Calculated properties

- molybdenum sigma-11 (113) grain boundary: LDA (SIESTA, unrelaxed, basis: single-ζ polarised, mesh ang: 28, transmission mesh ang: 130) specific resistance 0.766 fΩ m²
- B for Si in plane 1 (site 1, with 1 Ti and 4 Si as neighbours) at a contact of amorphous Ti0.50Si0.50 on Si, sample 23: r2SCAN (our DFT code, on VASP's structure) segregation energy from the bulk -0.63 eV, shift of the electron barrier 0.130 eV
- Al for Si in plane 3 (site 1, with 4 Si as neighbours) at a contact of amorphous Ti0.50Si0.50 on Si, sample 11: r2SCAN (VASP, relaxed, k points: 4) segregation energy from the bulk -0.64 eV, shift of the electron barrier 0.218 eV, volume added by the dopant 1.62 Å³
- oxygen adsorbed on -2.5%-strained Rh(111) with a subsurface Ir layer: r2SCAN (VASP, four layers) O adsorption energy at 1/4 ML -2.07 eV, upright O vibration at 1/4 ML 525 cm⁻¹